Calculated properties

* KNa2I3O9 in P3c1, element: K: a learned potential, harmonic, on a structure that the potential relaxed and DFT didn't lowest Γ-point optical phonon frequency from a machine-learned potential (negative if imaginary) 42 cm-1, MLIP highest zone-center phonon frequency without the non-analytical correction 817 cm-1, phonon ω$_{min}$ over cell-doubling q (ML potential, < 0 if imaginary) 23 cm-1, frequency of the most unstable phonon mode with a machine-learned interatomic potential (negative, or 0 if all modes are stable) 0 cm-1, upper limit of the phonon spectrum predicted by an ML potential 850 cm-1, MLIP-predicted mean phonon wavenumber 306 cm-1
* tetragonal Ta$_{2}$Ti$_{5}$Ge in P4/mmm, tetragonal: a learned potential, harmonic, on a structure that the potential relaxed and DFT didn't lowest Γ-point optical phonon frequency from a machine-learned potential (negative if imaginary) -25 cm-1, MLIP highest zone-center phonon frequency without the non-analytical correction 260 cm-1, phonon ω$_{min}$ over cell-doubling q (ML potential, < 0 if imaginary) -78 cm-1, frequency of the most unstable phonon mode with a machine-learned interatomic potential (negative, or 0 if all modes are stable) -78 cm-1, upper limit of the phonon spectrum predicted by an ML potential 273 cm-1
* monoclinic Ni$_{2}$Ta$_{2}$H$_{3}$ in Cm, monoclinic, element: H: a learned potential, harmonic, on a structure that the potential relaxed and DFT didn't lowest Γ-point optical phonon frequency from a machine-learned potential (negative if imaginary) 96 cm-1, MLIP highest zone-center phonon frequency without the non-analytical correction 1649 cm-1, phonon ω$_{min}$ over cell-doubling q (ML potential, < 0 if imaginary) 52 cm-1, frequency of the most unstable phonon mode with a machine-learned interatomic potential (negative, or 0 if all modes are stable) 0 cm-1, upper limit of the phonon spectrum predicted by an ML potential 1660 cm-1, MLIP-predicted mean phonon wavenumber 661 cm-1
* tetragonal VTiH$_{3}$ in P4/nmm, tetragonal, element: H: PET-OMat, harmonic (on a structure that the potential relaxed and DFT didn't) lowest Γ-point optical phonon frequency from a machine-learned potential (negative if imaginary) 143 cm-1, MLIP highest zone-center phonon frequency without the non-analytical correction 1361 cm-1, phonon ω$_{min}$ over cell-doubling q (ML potential, < 0 if imaginary) 57 cm-1, frequency of the most unstable phonon mode with a machine-learned interatomic potential (negative, or 0 if all modes are stable) 0 cm-1, upper limit of the phonon spectrum predicted by an ML potential 1409 cm-1, MLIP-predicted mean phonon wavenumber 830 cm-1
* Rb2KCuSi4 in Ama2: a learned potential, harmonic, on a structure that the potential relaxed and DFT didn't lowest Γ-point optical phonon frequency from a machine-learned potential (negative if imaginary) 22 cm-1, MLIP highest zone-center phonon frequency without the non-analytical correction 492 cm-1, phonon ω$_{min}$ over cell-doubling q (ML potential, < 0 if imaginary) -29 cm-1, frequency of the most unstable phonon mode with a machine-learned interatomic potential (negative, or 0 if all modes are stable) -29 cm-1, upper limit of the phonon spectrum predicted by an ML potential 493 cm-1
* monoclinic SICl in C2/c, monoclinic: a learned potential, harmonic, on a structure that the potential relaxed and DFT didn't lowest Γ-point optical phonon frequency from a machine-learned potential (negative if imaginary) -3 cm-1, MLIP highest zone-center phonon frequency without the non-analytical correction 548 cm-1, phonon ω$_{min}$ over cell-doubling q (ML potential, < 0 if imaginary) -8 cm-1, frequency of the most unstable phonon mode with a machine-learned interatomic potential (negative, or 0 if all modes are stable) -10 cm-1, upper limit of the phonon spectrum predicted by an ML potential 548 cm-1
* orthorhombic IrZrH$_{2}$ in Cmcm, orthorhombic, element: H: a learned potential, harmonic, on a structure that the potential relaxed and DFT didn't lowest Γ-point optical phonon frequency from a machine-learned potential (negative if imaginary) 110 cm-1, MLIP highest zone-center phonon frequency without the non-analytical correction 1816 cm-1, phonon ω$_{min}$ over cell-doubling q (ML potential, < 0 if imaginary) -72 cm-1, frequency of the most unstable phonon mode with a machine-learned interatomic potential (negative, or 0 if all modes are stable) -72 cm-1, upper limit of the phonon spectrum predicted by an ML potential 1819 cm-1
* cubic Ca$_{3}$B$_{3}$AsH$_{12}$ in P-43m, cubic: a learned potential, harmonic, on a structure that the potential relaxed and DFT didn't lowest Γ-point optical phonon frequency from a machine-learned potential (negative if imaginary) 117 cm-1, MLIP highest zone-center phonon frequency without the non-analytical correction 2490 cm-1, phonon ω$_{min}$ over cell-doubling q (ML potential, < 0 if imaginary) 65 cm-1, frequency of the most unstable phonon mode with a machine-learned interatomic potential (negative, or 0 if all modes are stable) 0 cm-1, upper limit of the phonon spectrum predicted by an ML potential 2501 cm-1, MLIP-predicted mean phonon wavenumber 969 cm-1
* Ba7Sr2CaO10 in Pmm2: a learned potential, harmonic, on a structure that the potential relaxed and DFT didn't lowest Γ-point optical phonon frequency from a machine-learned potential (negative if imaginary) 32 cm-1, MLIP highest zone-center phonon frequency without the non-analytical correction 550 cm-1, phonon ω$_{min}$ over cell-doubling q (ML potential, < 0 if imaginary) 16 cm-1, frequency of the most unstable phonon mode with a machine-learned interatomic potential (negative, or 0 if all modes are stable) 0 cm-1, upper limit of the phonon spectrum predicted by an ML potential 580 cm-1, MLIP-predicted mean phonon wavenumber 189 cm-1
* orthorhombic P$_{4}$O$_{7}$S in Pmc2$_{1}$, orthorhombic: a learned potential, harmonic, on a structure that the potential relaxed and DFT didn't lowest Γ-point optical phonon frequency from a machine-learned potential (negative if imaginary) 48 cm-1, MLIP highest zone-center phonon frequency without the non-analytical correction 1330 cm-1, phonon ω$_{min}$ over cell-doubling q (ML potential, < 0 if imaginary) 34 cm-1, frequency of the most unstable phonon mode with a machine-learned interatomic potential (negative, or 0 if all modes are stable) 0 cm-1, upper limit of the phonon spectrum predicted by an ML potential 1331 cm-1, MLIP-predicted mean phonon wavenumber 502 cm-1
* NaAu4Al4 in I422, element: Na: a learned potential, harmonic, on a structure that the potential relaxed and DFT didn't lowest Γ-point optical phonon frequency from a machine-learned potential (negative if imaginary) 39 cm-1, MLIP highest zone-center phonon frequency without the non-analytical correction 396 cm-1, phonon ω$_{min}$ over cell-doubling q (ML potential, < 0 if imaginary) 21 cm-1, frequency of the most unstable phonon mode with a machine-learned interatomic potential (negative, or 0 if all modes are stable) 0 cm-1, upper limit of the phonon spectrum predicted by an ML potential 401 cm-1, MLIP-predicted mean phonon wavenumber 175 cm-1
* hexagonal PdLi$_{2}$P in P6$_{3}$/mmc, hexagonal: a learned potential, harmonic, on a structure that the potential relaxed and DFT didn't lowest Γ-point optical phonon frequency from a machine-learned potential (negative if imaginary) 40 cm-1, MLIP highest zone-center phonon frequency without the non-analytical correction 429 cm-1, phonon ω$_{min}$ over cell-doubling q (ML potential, < 0 if imaginary) -18 cm-1, frequency of the most unstable phonon mode with a machine-learned interatomic potential (negative, or 0 if all modes are stable) -38 cm-1, upper limit of the phonon spectrum predicted by an ML potential 434 cm-1